First-principles data

| Crystal | Space group | Functional | Result |
|---|---|---|---|
| Na3Eu(PO4)2 | C2/m | r2SCAN shifted to the HSE06 gap | RI at 589 nm (14° from the c axis) 1.65; index of refraction at 589 nm along a principal axis tilted 10° from b 1.65; refractive index at 589 nm for light polarized at 14° to a 1.76 |
| CsCuZrSeS₂ | Cmcm, No. 63 | r2SCAN+rVV10 | number of 5p electrons per cesium atom in filled states 6.0; Cs 5p-band center vs. VBM (occupied states) -9.01 eV; number of 3d electrons per copper atom in filled states 9.7; Cu 3d-band center vs. VBM (occupied states) -2.57 eV; number of 4d electrons per zirconium atom in filled states 2.7; number of 4p electrons per selenium atom in filled states 4.8 |
| FeRh5Ga4 | P4/mmm | r²SCAN | bulk elastic modulus 212 GPa |
| InZrF₅ | P2₁/c, No. 14 | r²SCAN | ρ 4.71 g/cm3 |
| Rh₂PdSn | Fm-3m, No. 225 | r²SCAN | Curie temperature T_C 120 K; T_ord (mean field) 141 K; Weiss temperature 141 K; bandwidth of spin-wave excitations 274 meV |
| Na₂Ti₄O₉ | C2/m, No. 12 | r2SCAN with spin–orbit coupling | valence-band spin splitting 0.00 meV; valence-band spin-splitting constant 0.00 eV Å; spin-orbit-induced spin splitting in the conduction band 0.00 meV; conduction-band spin-splitting coefficient α 0.00 eV Å |
| Sc₁₀NiZn₃ | P6₃/mmc, No. 194 | r²SCAN | enthalpy of formation -0.3 eV atom⁻¹ |
| YHf₂Ir₂ | I4/mmm, No. 139 | r²SCAN | position of the reflectivity dip 460 nm; dip reflectance 38 % |
| FeNi₂Pt | I-4m2, No. 119 | r²SCAN | magnitude of the Fe spin magnetic moment with spin-orbit coupling 3.26 μ_B; magnitude of the Ni spin magnetic moment with spin-orbit coupling 0.80 μ_B; magnitude of the Pt spin magnetic moment with spin-orbit coupling 0.38 μ_B; total m_s (with SOC) 4.97 μB per formula unit |
| LaRh₃Sb | Cmcm, No. 63 | r²SCAN | free-carrier plasma frequency 3.26 eV; square root of the mean-square Fermi velocity 3.51 ×10⁵ m/s; ρ·λ 18.1 ×10⁻¹⁶ Ω m²; minimum plasma frequency 2.51 eV; largest principal value of ω_p 3.58 eV; ρ_0λ along the best axis 15.0 ×10⁻¹⁶ Ω m² |
| NaY(IO₃)₄ | Cc, No. 9 | r2SCAN+rVV10 | I–O nearest-neighbor distance 1.80 angstrom; Y–O nearest-neighbor distance 2.26 angstrom; Na–O nearest-neighbor distance 2.30 angstrom |
| Zn₈Si | I4/mmm, No. 139 | r²SCAN | reflectivity (450 nm) 77 %; reflectivity (550 nm) 82 %; reflectivity (633 nm) 89 %; reflectivity (650 nm) 90 % |
| Sc3Ni8Al | R3m | r²SCAN | ε_2^inter(3 eV) 13; ε_2^inter(5 eV) 8.6 |
| MgHfPd2Bi2 | I-42d | r²SCAN | absorption cross section per particle volume (C_abs/V) for a small sphere immersed in water, 400 to 700 nm 8.9 μm²/μm³; absorption cross section per particle volume (C_abs/V) for a small sphere immersed in water, 700 to 1350 nm 2.8 μm²/μm³ |
| ScCoNi₂Ga₄ | R-3m, No. 166 | r²SCAN | ε_2^inter(3 eV) 12; ε_2^inter(5 eV) 9.2 |
| C₁₄H₁₈N₄O₄S₂ | P-1, No. 2 | r2SCAN+rVV10 | VB1–VB2 splitting 0.14 eV |